Computed values

- Ag2MnV2Se6 in No. 12: DFT (r2SCAN) net magnetization 0.64 μB/atom
- La3PdAl3Ge2 in No. 189: DFT (r2SCAN) mean interband ε″ (800–2500 nm) 22
- Ca2In in P63/mmc: DFT (r2SCAN) elastic constant C11 59.0 GPa, elastic constant C12 31.0 GPa, elastic constant C13 11.3 GPa, elastic constant C33 55.4 GPa, elastic constant C44 10.5 GPa
- Zn3Ga4Al2 in P3m1: DFT (r2SCAN) average Bader charge of Zn -0.08 e, average Bader charge of Ga -0.08 e, average Bader charge of Al 0.27 e